Computed values

When the Mg_Al–Y_Al center in corundum (Al₂O₃) (charge +2, spin 3/2, about C1 symmetry, nucleus: O with 3 Al at 1.89 to 2.14 Å, with the most spin) is calculated with HSE06, the principal component of A(¹⁷O) with the smallest absolute value is 20.0 MHz, the ¹⁷O principal hyperfine coupling constant (middle by magnitude) is 20.3 MHz, the oxygen-17 hyperfine interaction tensor eigenvalue farthest from zero is -92.5 MHz and the core spin-polarisation contribution to A_iso(¹⁷O) is 31.8 MHz.
We ran HSE06 on the Ta_Hf–Hᵢ center in HfO₂ (Pca2₁, #29) (charge -3, spin 1/2, about C1 symmetry, nucleus: O with 3 Hf at 2.04 to 2.61 Å and 1 Ta at 2.11 Å, 2.11 Å from the atom with the most spin) (remark: the electron may be partly the host's own) and found that its principal component of A(¹⁷O) with the smallest absolute value is 3.36 MHz, its ¹⁷O principal hyperfine coupling constant (middle by magnitude) is 5.47 MHz, its oxygen-17 hyperfine interaction tensor eigenvalue farthest from zero is -9.81 MHz and its core spin-polarisation contribution to A_iso(¹⁷O) is 2.50 MHz.
When the F_O–Si_Zr center in m-O₂Zr (charge 0, spin 1/2, on the O site with 4 Zr at a mean 2.21 Å, about C1 symmetry, nucleus: O with 1 Si at 1.68 Å and 2 Zr at 2.15 Å, 1.68 Å from the atom with the most spin) is calculated with HSE06 (remark: this charge is never the stable one), the principal component of A(¹⁷O) with the smallest absolute value is -20.0 MHz, the ¹⁷O principal hyperfine coupling constant (middle by magnitude) is -20.6 MHz, the oxygen-17 hyperfine interaction tensor eigenvalue farthest from zero is -44.2 MHz and the core spin-polarisation contribution to A_iso(¹⁷O) is 5.81 MHz.